- tetragonal Ga4SnSb2Se (I-42m, No. 121), (100) surface: band alignment (HSE06, as a correction to r2SCAN+rVV10) (remark: about 0.4 eV more on a face of like energy) lower of the electron and hole barrier heights from silicon calculated with HSE06 -1.05 eV, HSE06 hole barrier Φh from Si at the lowest-energy surface -1.05 eV
- double perovskite Ba2ScTaO6, (100) surface: band alignment (HSE06, as a correction to r2SCAN+rVV10) (remark: from the mean of two faces 2.3 eV apart) lower of the electron and hole barrier heights from silicon calculated with HSE06 0.23 eV, HSE06 hole barrier Φh from Si at the lowest-energy surface 0.23 eV, ΔEc relative to Si (HSE06, lowest-energy surface) 3.34 eV